DFT results

At the PBEsol level, Y₄Te₃SeF₄ (space group Cm, monoclinic) shows a bulk modulus of 63 GPa.
According to PET-OMat-S (machine-learned potential), HfZrCr₃Mo intermetallic (space group R3m, rhombohedral) has a bulk modulus of 175 GPa.
At the PBEsol level, Zr₃TiAg₂Cu₂ intermetallic (space group I4mm, tetragonal) shows a bulk modulus of 127 GPa.
At the LDA level, KYF4 (space group P4/mmm) shows a bulk modulus of 80 GPa.
According to HSE06, TiIrAl5 (space group P4/mmm) has a bulk modulus of 129 GPa.
In experiments on AlCuSe2 (I-42d), the bulk modulus is 84 GPa (chalcopyrite). According to PBEsol, chalcopyrite AlCuSe₂ has a bulk modulus of 73 GPa.
According to PBEsol, NaAsSe₂ (space group R3̄m, rhombohedral) has a bulk modulus of 45 GPa.
At the PBEsol level, rubidium potassium gold phosphide (RbKAuP) (space group Ama2, orthorhombic) shows a bulk modulus of 23 GPa.
According to MACE-MPA-0 (machine-learned potential), yttrium nickel germanide (YNiGe) (space group P4/nmm, tetragonal) has a bulk modulus of 93 GPa.
At the PET-MAD-S 1.6 (machine-learned potential) level, Al4PBiSb2 (space group R3m) shows a bulk modulus of 55 GPa.
At the PET-OMat-S (machine-learned potential) level, tungsten silicide (W₃Si₄) (space group I4/mmm, tetragonal) shows a bulk modulus of 222 GPa.
According to MACE-MPA-0 (machine-learned potential), LaAgAlIn intermetallic (space group F4̄3m, cubic) has a bulk modulus of 60 GPa.
At the MACE-MPA-0 (machine-learned potential) level, Ta₄AsP₇ (space group P1, triclinic) shows a bulk modulus of 154 GPa.
At the PBEsol level, Cu3PS4 (space group P-43m) shows a bulk modulus of 94 GPa.
At the SevenNet-l3i5 (machine-learned potential) level, MnCo2In3 (space group Cmmm) shows a bulk modulus of 85 GPa.
At the PET-OMAD-S (machine-learned potential) level, Mg₂TeSe (space group P4̄m2, tetragonal) shows a bulk modulus of 38 GPa.